With LDA, we obtain for the (110) facet of NbO (Pm-3m, No. 221) (slab thickness = 4.0 Å) a work function Φ of 2.92 eV. Calculations on AlN with PBE+D3 (remark: doubtful: it includes the strain energy of another functional's geometry) yield a formation energy of -1.51 eV atom⁻¹. When it is measured, the formation enthalpy is -318.6 kJ/mol, or -1.651 eV/atom (298 K). Calculations on MoW2O9 (Cmmm) with r²SCAN yield a θ_D^el of 616.3 K. Calculations on the (110) surface of Sr2SeS (P4/mmm) (12.4 Å film) with PBE+D3(BJ) yield a VBM depth below vacuum of 4.55 eV. With PET-OMAD-S (machine-learned potential), we obtain for NbW₂Si₆ (Fmmm, No. 69) a B_0 of 196 GPa. Calculations on the (110) facet of YPbPSe (P4/mmm, No. 123) (slab thickness = 5.9 Å) with GGA-PBE yield a surface energy of 0.34 J/m2. With MACE-MPA-0 (machine-learned potential), we obtain for the (010) facet of PtPdSi₂ (Pmn2₁, No. 31) (slab thickness = 11.1 Å) a surface energy of 1.49 J/m2. With PET-OMat-S (machine-learned potential), we obtain for La2AlRu3 (R-3m) a cell volume per atom of 19.3 Å3/atom. With PET-OMAD-S (machine-learned potential), we obtain for the (010) facet of Ti₂HfCN₂ (Imm2, No. 44) (slab thickness = 8.7 Å) a surface energy of 1.59 J/m2. With r²SCAN, we obtain for HfZr2TiSi3Ge (Pm) a DOS within ~0.4 eV of E_F of 0.314 states/eV per atom and an alloy formation enthalpy from the Pm parent compounds HfTi₃Si₃Ge and HfZr₃Si₃Ge of 18.48 meV per atom. Calculations on LiAlO₂ (P4₁2₁2, No. 92) with GGA-PBEsol yield an orientationally averaged effective hole mass (harmonic average) of 2.442 mₑ. Calculations on LaAsI₆ (R3, No. 146) with PBE0 yield a calculated electronic band gap of 3.93 eV.